Computed values

r2SCAN+rVV10 run on W (110), bare, tricarbonyl(trimethylenemethane)ruthenium adsorbed on a full inhibitor layer of trimethoxy(propyl)silane (bound by Si(nPr)(OMe)3 → SiC5H13O2* + CH2O* + ½ H2; 2.0 per nm²), less one molecule per cell,, in-plane cell area 1.48 nm² (remark: not checked against measurements; the adsorbed molecule has taken so much charge that it has all but reacted; the reference layer relaxed to a lower form) finished: energy of molecular adsorption, with negative values meaning bound = -4.55 eV
optB88-vdW//r2SCAN+rVV10 run on SiOCH, modeled as methylated amorphous SiO2 with 2.8 Si-CH3 and 1.4 OH per nm², bis(acetylacetonato)dicarbonylruthenium adsorbed on a full inhibitor layer of bis(dimethylamino)dimethylsilane (bound by SiMe2(NMe2)2 + H* → SiC4H12N* + C2H7N; 0.7 per nm²), in-plane cell area 1.45 nm² (remark: not checked against measurements; one patch of a glass that a learned potential made; the slab may have a lower form) finished: energy of molecular adsorption, with negative values meaning bound = -1.11 eV